DFT results

crystal, symmetry, method, ΔH_f [eV per atom], experiment
tetragonal CaNbIr2Al, "I-4m2, No. 119", r2SCAN, -0.71, -
hexagonal HfAsH, "P-6m2, No. 187", r2SCAN, -0.98, -
tetragonal La2NiRuB2N2, "P-4m2, No. 115", r2SCAN, -1.09, -
monoclinic Y2PdPt, "P2_1/m, No. 11", r2SCAN, -1.14, -
triclinic LiBaNpF8, "P1, No. 1", r²SCAN+U, -3.65, -
monoclinic K3Sb2(NO3)2F7, "C2/m, No. 12", r2SCAN, -1.86, -
monoclinic Ca5MgS6, "C2/m, No. 12", r2SCAN, -2.31, -
monoclinic Y4W2Ge3C3, "C2/c, No. 15", r2SCAN, -0.56, -
Ag3BiSe3, R-3, r²SCAN+rVV10, -0.19, -
rhombohedral Pd2PtBi4, "R-3m, No. 166", r2SCAN, -0.22, -
hexagonal MgMn6As4, "P-6m2, No. 187", r2SCAN, -0.39, -
monoclinic LaMg9Al3, "C2/m, No. 12", r2SCAN, -0.11, -
trigonal Mg3IrCu2, "P-3m1, No. 164", r2SCAN, -0.19, -
rhombohedral Na4HgPu3S8, "R-3m, No. 166", r2SCAN, -1.61, -
triclinic Mg4FeO5, "P-1, No. 2", r²SCAN+U, -2.72, -
triclinic Na7In3Se8, "P-1, No. 2", r²SCAN+rVV10, -1.10, -
orthorhombic Mg2NbN3, "Cmc2_1, No. 36", r2SCAN, -1.20, -
monoclinic Li2VOF4, "Cc, No. 9", r²SCAN+U, -3.03, -
tetragonal FeCu4Al5, "P4/mmm, No. 123", r2SCAN, -0.22, -
MgNiIn, P21/m, r2SCAN, -0.15, -
triclinic Cr19S30, "P-1, No. 2", r2SCAN, -0.98, -
orthorhombic La3AcO4Cl4, "Pmm2, No. 25", r2SCAN, -3.51, -
monoclinic Sb2O3, "P2_1/c, No. 14", r2SCAN, -1.39, "Sb2O3 (cubic, Fd-3m): formation enthalpy -1.4605 eV/atom (298 K)"
Y2RhIn8, P4/mmm, r2SCAN, -0.54, -
monoclinic C2H4CdIN5, "P2_1/c, No. 14", r²SCAN+rVV10, -0.21, -
orthorhombic Tl2CrNpO8, "Cmmm, No. 65", r2SCAN, -1.77, -
tetragonal RuRh4Pd, "P4/mmm, No. 123", r2SCAN, 0.05, -
tetragonal GdOs2Si2, "I4/mmm, No. 139", r2SCAN, -0.76, -
monoclinic Fe9Ge, "C2/m, No. 12", r2SCAN, -0.05, -
Rb2SeBr6, Fm-3m, r²SCAN+rVV10, -1.06, -
triclinic C8H19N2O2PS2, "P-1, No. 2", r²SCAN+rVV10, -0.33, -
orthorhombic La2Al3Si4, "Cmce, No. 64", r2SCAN, -0.43, -